Simulation summary

| formula | symmetry | theory | modulus of the Hg atomic spin moment with SO coupling [μB] |
|---|---|---|---|
| FrRb2HgF6 | P21/c | r²SCAN | 0.33 |